Simulation summary

HfCl4 adsorbed on a full inhibitor layer of trimethylamine (bound by NMe3 → C3H8N* + ½ H2; 3.4 per nm²) on clean W(110) (1.48 nm² of surface per supercell) was studied in transition-state theory on rev-vdW-DF2//r2SCAN+rVV10 (remark: not checked against measurements; it binds more strongly between the inhibitors; rates may be too high at low temperature; with estimated vibrations), where its log10 of the molecular desorption rate constant in s⁻¹ at 150 °C equals 12.9.
Methylsilane adsorbed on Si(110) at 1 ML H coverage (one H on every top-layer Si) (1.25 nm² of surface per supercell) was studied in transition-state theory on ωB97M-V//r2SCAN+rVV10 (remark: not checked against measurements), where its log10 of the molecular desorption rate constant in s⁻¹ at 150 °C equals 12.7.
HfCl4 adsorbed on a full inhibitor layer of butylamine (bound by BuNH2 → C4H10N* + ½ H2; 6.1 per nm²), less one molecule per cell, on clean Cu(111) (1.48 nm² of surface per supercell) was studied in transition-state theory on r2SCAN+rVV10 (remark: not checked against measurements; the adsorbed precursor has a lower state, perhaps behind a barrier; with estimated vibrations), where its log10 of the molecular desorption rate constant in s⁻¹ at 150 °C equals 12.3.
H2 adsorbed on a full inhibitor layer of (dimethylamino)trimethylsilane (bound by SiMe3(NMe2) + H* → SiC3H9* + C2H7N; 2.7 per nm²) on amorphous WO3 with 4.1 OH per nm² (a model of tungsten's native oxide) (1.46 nm² cell) was studied in transition-state theory on ωB97M-V//r2SCAN+rVV10 (remark: r2SCAN+rVV10 missed its lab check on layers' densities and losses; one patch of a glass that a learned potential made), where its log10 of the molecular desorption rate constant in s⁻¹ at 150 °C equals 12.8, its log10 of the molecular desorption rate constant in s⁻¹ at 250 °C equals 12.8, its log10 of the molecular desorption rate constant in s⁻¹ at 350 °C equals 12.8 and its log10 of the molecular desorption rate constant in s⁻¹ at 450 °C equals 12.8.
Within transition-state theory on optB88-vdW//r2SCAN+rVV10, HfCl4 adsorbed on a full inhibitor layer of trichloro(propyl)silane (bound by Si(nPr)Cl3 + H* → SiC3H7Cl2* + HCl; 2.6 per nm²), less one molecule per cell, on amorphous Si3N4 with 4.3 NH2 and 4.3 NH per 100 Å² of surface (1.16 nm² of surface per supercell) (remark: not checked against measurements; one patch of a glass that a learned potential made; the slab has a lower form; with estimated vibrations) is found to have a log10 of the molecular desorption rate constant in s⁻¹ at 150 °C of 11.0 and a log10 of the molecular desorption rate constant in s⁻¹ at 250 °C of 12.5.
Tricarbonyl(1,3-cyclohexadiene)ruthenium adsorbed on a full inhibitor layer of butanal (bound by butanal → C4H7O* + ½ H2; 3.8 per nm²), less one molecule per cell, on clean Ru(0001) (1.57 nm² of surface per supercell) was studied in transition-state theory on r2SCAN+rVV10 (remark: not checked against measurements; it binds more strongly between the inhibitors; the inhibitors move aside, over an unknown barrier; with estimated vibrations), where its log10 of the molecular desorption rate constant in s⁻¹ at 150 °C equals 11.7.
HfCl4 adsorbed on a full inhibitor layer of aniline (bound by aniline + OH* → C6H6N* + H2O; 3.8 per nm²) on OH-terminated disordered RuO2 layer on Ru(0001) at 3.8 OH/nm², modelling native ruthenium oxide (1.57 nm² of surface per supercell) was studied in transition-state theory on optB88-vdW//r2SCAN+rVV10 (remark: not checked against measurements; its electronic state is in doubt; one patch of a glass that a learned potential made; with estimated vibrations), where its log10 of the molecular desorption rate constant in s⁻¹ at 150 °C equals 12.9.
Within transition-state theory on ωB97M-V//r2SCAN+rVV10, H2 adsorbed on a full inhibitor layer of (dimethylamino)trimethylsilane (bound by SiMe3(NMe2) + H* → SiC3H9* + C2H7N; 0.7 per nm²) on methylated a-SiO2 representing SiOCH, with surface densities of 2.8 nm⁻² for Si-CH3 and 1.4 nm⁻² for OH (1.45 nm² of surface per supercell) (remark: r2SCAN+rVV10 missed its lab check on layers' densities and losses; one patch of a glass that a learned potential made; the slab may have a lower form) is found to have a log10 of the molecular desorption rate constant in s⁻¹ at 150 °C of 11.9, a log10 of the molecular desorption rate constant in s⁻¹ at 250 °C of 11.8, a log10 of the molecular desorption rate constant in s⁻¹ at 350 °C of 11.7 and a log10 of the molecular desorption rate constant in s⁻¹ at 450 °C of 11.6.
Within transition-state theory on HSE06-D3(BJ)//r2SCAN+rVV10, methylsilane adsorbed on H-terminated Si0.5Ge0.5(100)-(2×1) (one H per dimer atom) (1.22 nm² of surface per supercell) (remark: not checked against measurements; one random arrangement of the alloy) is found to have a log10 of the molecular desorption rate constant in s⁻¹ at 150 °C of 11.7, a log10 of the molecular desorption rate constant in s⁻¹ at 250 °C of 12.4, a log10 of the molecular desorption rate constant in s⁻¹ at 350 °C of 12.8 and a log10 of the molecular desorption rate constant in s⁻¹ at 450 °C of 13.0.
Within transition-state theory on optB88-vdW//r2SCAN+rVV10, tetrakis(dimethylamido)hafnium adsorbed on a full inhibitor layer of butanethiol (bound by BuSH + OH* → C4H9S* + H2O; 5.7 per nm²) on native cobalt oxide, modelled as wurtzite CoO(0001) with 5.7 bridging OH/nm² (1.40 nm² of surface per supercell) (remark: not checked against measurements; this method nearly closes the oxide's gap; with estimated vibrations) is found to have a log10 of the molecular desorption rate constant in s⁻¹ at 150 °C of 11.2 and a log10 of the molecular desorption rate constant in s⁻¹ at 250 °C of 12.7.
Bis(ethylcyclopentadienyl)ruthenium adsorbed on a full inhibitor layer of bis(dimethylamino)dimethylsilane (bound by SiMe2(NMe2)2 + H* → SiC4H12N* + C2H7N; 2.3 per nm²) on hydroxylated m-ZrO2(-111), bridging OH coverage 4.5 nm⁻² (1.33 nm² of surface per supercell) was studied in transition-state theory on optB88-vdW//r2SCAN+rVV10 (remark: not checked against measurements; the reference layer relaxed to a lower form; with estimated vibrations), where its log10 of the molecular desorption rate constant in s⁻¹ at 150 °C equals 10.2, its log10 of the molecular desorption rate constant in s⁻¹ at 250 °C equals 11.8 and its log10 of the molecular desorption rate constant in s⁻¹ at 350 °C equals 12.8.
Tetrakis(dimethylamido)hafnium adsorbed on a full inhibitor layer of bis(dimethylamino)dimethylsilane (bound by SiMe2(NMe2)2 → SiC4H12N* + C2H6N*; 1.3 per nm²) on bare C54-TiSi2(001) (1.57 nm² cell) was studied in transition-state theory on optB88-vdW//r2SCAN+rVV10 (remark: not checked against measurements; the slab has a lower form; with estimated vibrations), where its log10 of the molecular desorption rate constant in s⁻¹ at 150 °C equals 9.8, its log10 of the molecular desorption rate constant in s⁻¹ at 250 °C equals 11.6 and its log10 of the molecular desorption rate constant in s⁻¹ at 350 °C equals 12.8.
(dimethylamino)trimethylsilane adsorbed on H-terminated Ge(100)-(2×1), one H per surface dimer atom (1.28 nm² of surface per supercell) was studied in transition-state theory on HSE06-D3(BJ)//r2SCAN+rVV10 (remark: not checked against measurements), where its log10 of the molecular desorption rate constant in s⁻¹ at 150 °C equals 11.0, its log10 of the molecular desorption rate constant in s⁻¹ at 250 °C equals 12.2 and its log10 of the molecular desorption rate constant in s⁻¹ at 350 °C equals 12.9.
An inhibitor layer of trimethylamine (bound by NMe3 → NMe3*) on OH-terminated amorphous HfO2 (6.7 OH nm⁻²) (grafting density 0.8 molecules/nm², 1.19 nm² simulation cell) was studied in transition-state theory on ωB97M-V//r2SCAN+rVV10 (remark: r2SCAN+rVV10 missed its lab check on layers' densities and losses; one patch of a glass that a learned potential made; this layer may not form), where its log10 of the molecular desorption rate constant in s⁻¹ at 150 °C equals 3.3, its log10 of the molecular desorption rate constant in s⁻¹ at 250 °C equals 6.0, its log10 of the molecular desorption rate constant in s⁻¹ at 350 °C equals 7.8 and its log10 of the molecular desorption rate constant in s⁻¹ at 450 °C equals 9.0.
Within transition-state theory on optB88-vdW//r2SCAN+rVV10, HfCl4 adsorbed on a full inhibitor layer of aniline (bound by aniline + OH* → C6H6N* + H2O; 4.5 per nm²) on OH-terminated amorphous Al2O3 (7.2 OH nm⁻²) (1.11 nm² of surface per supercell) (remark: not checked against measurements; one patch of a glass that a learned potential made; the slab has a lower form; with estimated vibrations) is found to have a log10 of the molecular desorption rate constant in s⁻¹ at 150 °C of 12.4.
Within transition-state theory on optB88-vdW//r2SCAN+rVV10, MoCl5 adsorbed on a full inhibitor layer of (dimethylamino)trimethylsilane (bound by SiMe3(NMe2) + H* → SiC3H9* + C2H7N; 3.9 per nm²) on amorphous Ta2O5 with 4.7 OH per nm² (1.27 nm² cell) (remark: not checked against measurements; one patch of a glass that a learned potential made; the slab has a lower form; with estimated vibrations) is found to have a log10 of the molecular desorption rate constant in s⁻¹ at 250 °C of 11.1, a log10 of the molecular desorption rate constant in s⁻¹ at 400 °C of 12.3 and a log10 of the molecular desorption rate constant in s⁻¹ at 550 °C of 13.1.
Within transition-state theory on rev-vdW-DF2//r2SCAN+rVV10, MoOCl4 adsorbed on 4H-SiC(0001) surface with one OH group bonded to each topmost Si (0.98 nm² of surface per supercell) (remark: not checked against measurements; an electron probably moves on adsorption; on the hexagonally stacked one of this polytype's two terraces) is found to have a log10 of the molecular desorption rate constant in s⁻¹ at 150 °C of 12.3.
Tricarbonyl(1,3-cyclohexadiene)ruthenium adsorbed on AlN(0001) with 3/4 ML NH2 and 1/4 ML NH3 on the top-layer Al atoms (1.00 nm² of surface per supercell) was studied in transition-state theory on rev-vdW-DF2//r2SCAN+rVV10 (remark: not checked against measurements; the polar slab has an unscreened field), where its log10 of the molecular desorption rate constant in s⁻¹ at 150 °C equals 12.9.
Within transition-state theory on optB88-vdW//r2SCAN+rVV10, tetrakis(dimethylamido)hafnium adsorbed on a full inhibitor layer of (dimethylamino)trimethylsilane (bound by SiMe3(NMe2) → SiC5H14N* + ½ H2; 2.0 per nm²) on clean Mo(110) (1.54 nm² of surface per supercell) (remark: not checked against measurements; with estimated vibrations) is found to have a log10 of the molecular desorption rate constant in s⁻¹ at 150 °C of 11.1 and a log10 of the molecular desorption rate constant in s⁻¹ at 250 °C of 12.7.